{"formula": "Zr4RhPt", "sg": "Cmmm, no. 65", "xc": "r2SCAN", "Im ε_inter at ħω = 3 eV": 15, "Im ε_inter at ħω = 5 eV": 11}
{"formula": "Sc3PuS4", "sg": "R-3m", "xc": "r2SCAN", "Im ε_inter at ħω = 0.5 eV": 60, "Im ε_inter at ħω = 0.75 eV": 46, "Im ε_inter at ħω = 1 eV": 23, "Im ε_inter at ħω = 1.25 eV": 13, "Im ε_inter at ħω = 1.5 eV": 11, "Im ε_inter at ħω = 2 eV": 5.7}
{"formula": "Nb2Pt3", "sg": "Immm, no. 71", "xc": "r2SCAN", "Im ε_inter at ħω = 3 eV": 23, "Im ε_inter at ħω = 5 eV": 13}
{"formula": "Mg3InSn2", "sg": "C2/c, no. 15", "xc": "r2SCAN", "Im ε_inter at ħω = 0.5 eV": 113, "Im ε_inter at ħω = 0.75 eV": 78, "Im ε_inter at ħω = 1 eV": 62, "Im ε_inter at ħω = 1.25 eV": 49, "Im ε_inter at ħω = 1.5 eV": 44, "Im ε_inter at ħω = 2 eV": 34}
{"formula": "Fe2MnGe", "sg": "F-43m, no. 216", "xc": "r2SCAN", "Im ε_inter at ħω = 3 eV": 13, "Im ε_inter at ħω = 5 eV": 7.4}
{"formula": "Pt8Zn2Al", "sg": "C2/m, no. 12", "xc": "r2SCAN", "Im ε_inter at ħω = 3 eV": 13, "Im ε_inter at ħω = 5 eV": 5.7}
{"formula": "Y3CBi", "sg": "Pm-3m, no. 221", "xc": "r2SCAN", "Im ε_inter at ħω = 3 eV": 8.6, "Im ε_inter at ħω = 5 eV": 8.4}
{"formula": "Sc3Hf4TaN8", "sg": "R-3m", "xc": "r2SCAN", "Im ε_inter at ħω = 0.5 eV": 66, "Im ε_inter at ħω = 0.75 eV": 72, "Im ε_inter at ħω = 1 eV": 19, "Im ε_inter at ħω = 1.25 eV": 8.0, "Im ε_inter at ħω = 1.5 eV": 4.1, "Im ε_inter at ħω = 2 eV": 1.4}